First-principles data

Mg$_4$Zn$_2$As$_3$N$_9$ (Cmc2$_1$, No. 36) | HSE06 hybrid DFT | net magnetization: 0.00 μB per atom
CaCu5-type LaNi5 (P6/mmm) | r2SCAN meta-GGA | net magnetization: 0.30 μB per atom
Tl$_{10}$Sr$_9$O$_{14}$ (C2/m, No. 12) | r2SCAN meta-GGA | D$_{calc}$: 7.49 g/cm^3 | E$_{compound}$ − E$_{competing}$ phases: 20 meV/atom | cohesive energy per atom: 4.26 eV/atom
Sn2SbTe (R-3m) | RPBE (remark: on (0001)) | potential of zero charge (RPBE): -0.02 V | EDL capacitance calculated with the RPBE functional: 13.4 μF/cm²